Simulation summary

NdHgAsO in P4/nmm; r2SCAN; D<sub>calc</sub> 8.91 g/cm³; energy relative to competing phases 108 meV per atom